Calculations on Pt3MnY2Si4 (space group P-4m2, no. 115) with DFT-r2SCAN yield a logarithmic volume derivative of the magnetic moment of 0.91 and a bulk modulus of elasticity of 146 GPa.

With DFT-r2SCAN, we obtain for Ga3CoCa3Ge2 (space group P-62m, no. 189) a logarithmic volume derivative of the magnetic moment of 1.59 and a bulk modulus of elasticity of 59.5 GPa.